- orthorhombic CaTiO$_{3}$: PBEsol, harmonic lowest non-acoustic phonon frequency at Γ using the PBEsol functional (negative values denote imaginary modes) 33 1/cm, ω$_{max}$(Γ) (PBEsol, no NAC) 798 1/cm, PBEsol frequency of the softest cell-doubling mode (negative values denote imaginary modes) 62 1/cm, largest imaginary phonon frequency from PBEsol (shown as negative, 0 if none) 0 1/cm, maximum phonon frequency (PBEsol) 799 1/cm, PBEsol mean phonon frequency ⟨ω⟩ 338 1/cm
- hexagonal UCo$_{3}$B$_{2}$ [#191]: PBEsol, harmonic lowest non-acoustic phonon frequency at Γ using the PBEsol functional (negative values denote imaginary modes) 126 1/cm, ω$_{max}$(Γ) (PBEsol, no NAC) 660 1/cm, PBEsol frequency of the softest cell-doubling mode (negative values denote imaginary modes) -131 1/cm, largest imaginary phonon frequency from PBEsol (shown as negative, 0 if none) -131 1/cm, maximum phonon frequency (PBEsol) 720 1/cm